Simulation summary

r²SCAN+rVV10 predicts that initially clean Pd(111) after adsorption of 22.9 O atoms per nm² (0.79 nm² cell) (remark: a rebuilt layer, which a real surface needn't reach; from a provisional projection; its electronic state is in doubt; r2SCAN+rVV10's magnetism here may be an artefact) has a mean ICOHP of the intact Pd–Pd back bonds before modification, for surface Pd bonded to 1 O of the added atoms of -0.87 eV and a ⟨ICOHP⟩ of intact Pd–Pd backbonds, after modification, surface Pd with 1 added O of -0.88 eV.